Calculated properties

1. Dy4Te3S3 (C2), no spin: DFT (r2SCAN) cell volume per atom 31.4 Å3/atom
2. YTiNbO6 (P21/c): hybrid DFT (HSE06) theoretical smallest direct gap 4.95 eV, theoretical band gap with SOC 4.95 eV
3. FeGa2F9 (#165), (01-12) surface plane: r2SCAN+rVV10 (remark: edges about 0.4 eV higher on a face of like energy) depth of the valence band maximum below the vacuum level in semilocal DFT 10.63 eV, E_vac − E_CBM (semilocal DFT) 7.66 eV
4. SrAgGe2 (Pnma), neutral Sr vacancy, Sr-rich: DFT (r2SCAN) formation enthalpy 3.35 eV
5. InGa7O12 (P-1), N on O's site: r2SCAN, against HSE06's band edges donor ionisation energy (EC − ED) 2.46 eV, depth of the deepest N level 1.48 eV, EA − EV 3.07 eV
6. Zr3GeN (#63): r2SCAN, harmonic softest optical mode frequency at the Γ point (r2SCAN, negative for an unstable mode) 122 cm-1, highest optical phonon frequency at the Gamma point calculated with r2SCAN without LO/TO splitting 541 cm-1, DFT (r2SCAN) frequency of the lowest-lying period-doubling lattice mode (imaginary taken as negative) 69 cm-1, r2SCAN imaginary soft-mode frequency (most negative value, 0 if none) 0 cm-1, r²SCAN maximum phonon frequency ω_max 541 cm-1, centre of gravity of the r²SCAN vibrational density of states 239 cm-1
7. Nb6PtCu (Pm-3), (221) surface: DFT (r2SCAN) surface energy γ 2.50 J/m²
8. double perovskite Ba2InNbO6: hybrid DFT (HSE06) theoretical bandgap 5.16 eV
9. Y3Ru(PO4)4 (#1): HSEsol theoretical bandgap 3.10 eV
10. LaBiO3 (R3c), interstitial C: r2SCAN, against HSE06's band edges donor ionisation energy (EC − ED) 1.66 eV, EA − EV 2.73 eV, distance of the deepest charge transition level from the closer band edge 2.03 eV
11. Cs4BaI6 (R-3c): DFT (r2SCAN) cell volume per atom 55.2 Å3/atom
12. GaAlAsP (#160): r2SCAN+rVV10 B0 84 GPa
13. Sr8Bi5I (#82): DFT (r2SCAN) magnetic moment per atom 0.00 μB per atom
14. GeSe2 (#43), As_Ge: the study of a defect (r2SCAN+rVV10, against HSE06's band edges) defect formation energy E_f (EF at midgap, most favorable chemical potentials) 0.75 eV, defect formation energy at mid-gap on the lowest-energy site under the most favorable growth conditions 0.75 eV
15. Sc2In4O9 (P-3c1), interstitial Ga: r2SCAN, against HSE06's band edges distance of the deepest charge transition level from the closer band edge 0.38 eV
16. Ti4GaC2 (P63/mmc): DFT (r2SCAN) cell volume per atom 13.4 Å3/atom